Calculated properties

Q: What does PBEsol give for CaMgSe2 (space group P4/mmm, #123)?
A: The directional harmonic mean hole mass ⟨1/mh*⟩⁻¹ is 0.314 m_e, the shear modulus (VRH average) is 37.27 GPa, the Young's modulus E in the Hill approximation is 91.83 GPa, the relative energy vs. the R-3m polymorph is 38.04 meV/atom and the VRH Poisson's ratio is 0.232.

Q: What does PBEsol give for iron diboride (space group Pnma, #62)?
A: The lowest q = 0 optical phonon frequency ν_opt (minus sign if imaginary) is 251.4 cm-1, the mean κ_lat (T = 300 K) is 53.43 W m-1 K-1 and the orientation-averaged phonon thermal conductivity at 300 K for isotopically pure material is 55.82 W m-1 K-1.